{"formula": "ZrSi2-type HfGe2", "xc": "r2SCAN meta-GGA", "logarithmic mean energy of the phonons that couple in r2SCAN [meV]": 16.3, "product of λ and the phonons' mean square energy in r2SCAN [meV²]": 118}